[r²SCAN] Cs3RbAu2P2 (Pm): hole mass (harmonic mean over directions) = 1.016 m_e
[PET-OMat-S (machine-learned potential)] Cs2NaGaI4 (P2/m, #10): shear modulus (Hill average) = 5.28 GPa, Young's modulus (Hill average) = 13.66 GPa, Poisson's ratio (Hill average) = 0.294, longitudinal speed of sound in a polycrystal = 2.176 km/s, transverse speed of sound in a polycrystal = 1.175 km/s, elastic Debye temperature = 108.2 K
[HSE06] Na2CdSTe (P3m1, #156): computed band gap = 2.19 eV
[r2SCAN+D3(BJ)-ATM] Hf2NbSe2Te4 (P3m1, #156), +0.5% uniaxial strain parallel to [11-20]: density of states within about 0.2 eV of the Fermi level = 0.368 states/eV per atom, energy relative to the unstrained cell = 0.157 meV/atom, uniaxial stress, positive in tension = 0.404 GPa